{"formula": "rhombohedral Co3 O1 Pt1", "sg": "R-3m", "xc": "DFT-r2SCAN", "incompressibility [GPa]": 170}
{"formula": "hexagonal Pd2 Sn3", "sg": "P6_3/mmc", "xc": "DFT-r2SCAN", "incompressibility [GPa]": 100}
{"formula": "Li2GaAlO4", "sg": "R-3m", "xc": "DFT-r2SCAN", "incompressibility [GPa]": 148}
{"formula": "orthorhombic Bi2 Ca7 O6 Si1", "sg": "Cmcm", "xc": "DFT-r2SCAN", "incompressibility [GPa]": 59}
{"formula": "ScCoGa", "sg": "Pnma", "xc": "DFT-r2SCAN", "incompressibility [GPa]": 104}
{"formula": "rhombohedral C2 V1 Zr1", "sg": "R-3m", "xc": "DFT-r2SCAN", "incompressibility [GPa]": 265}
{"formula": "tetragonal Pd6 Rh2 Te1 Zn6", "sg": "P4mm", "xc": "DFT-r2SCAN", "incompressibility [GPa]": 146}
{"formula": "orthorhombic Ni2 Pb1 Pr2", "sg": "Cmmm", "xc": "DFT-r2SCAN", "incompressibility [GPa]": 70}